Rb5InPb8 (R-3m, rhombohedral), (0001) surface plane, terminated by a half-occupied layer of Rb over Pb / DFT (r2SCAN) / half the trace of the surface stress tensor (tensile positive) -0.2 N/m
monoclinic silicon arsenide (C2/m, monoclinic), S_As, Wyck. 4i, x/a = 0.04, y/b = 0, z/c = 0.32 / r2SCAN+rVV10 with HSE06 band edges / charge-state transition level (+/−) referenced to the VBM 1.03 eV / charge-state transition level (+/−) under the CBM 0.49 eV
MgZnSe2 (Pmn21), Zn on Se's site, site 2a at 0 0.43 0.13, in the growth that favours it most / r2SCAN+rVV10 with HSE06 band edges / defect formation energy ΔHD,q (q = +2, EF = EV) -0.15 eV / defect formation energy ΔHD,q (q = +1, EF = EV) 1.25 eV / defect formation energy ΔHD,q (q = 0, EF = EV) 3.09 eV / defect formation energy ΔHD,q (q = -1, EF = EV) 5.51 eV / defect formation energy ΔHD,q (q = -2, EF = EV) 8.57 eV
InOF (Pmmn) / hybrid DFT (HSE06) / theoretical monolayer band gap 3.98 eV